Crystal; Space group; Theory; Remark; Alloy formation enthalpy from the F-43m parent compounds CdTe and ZnTe [meV per atom]
ZnCdTe2; P-4m2; DFT-PBEsol; doubtful: it includes the strain energy of another functional's geometry; 10.71